Calculated properties

NaCu4Sb in F-43m; DFT-PBEsol; calculated electronic band gap 0.00 eV
Ba3Ti2Ta2O12 in Pn-3m, #224; DFT-HSE06; calculated electronic band gap 3.39 eV
NaGa2Hf2N5 in P63mc, #186; DFT-HSE06; calculated electronic band gap 2.03 eV
NaCu5S3 in Cmcm, #63; DFT-r2SCAN; calculated electronic band gap 0.14 eV; vs lab value: NaCu5S3 (P6322): optical gap 0.49 eV (hydrothermally synthesised, diffuse reflectance)
LiGa3Te5 in P213; DFT-HSE06; calculated electronic band gap 1.70 eV
Ca4ZrN4 in P-43m; r²SCANh; calculated electronic band gap 2.48 eV
SbO2F in P21/c, #14; DFT-HSE06; calculated electronic band gap 3.35 eV
YSc7C6 in R3; DFT-HSE06; calculated electronic band gap 0.99 eV
LuAcS3 in Pnma; DFT-HSE06; calculated electronic band gap 1.50 eV
rhombohedral perovskite lanthanum aluminium oxide; QSGW; calculated electronic band gap 7.14 eV; vs lab value: band gap 5.6 eV (perovskite)
La2ZnO2Te2 in P42/nmc, #137; DFT-r2SCAN; calculated electronic band gap 2.05 eV
Ca4TiN4 in P-1; DFT-HSE06; calculated electronic band gap 2.48 eV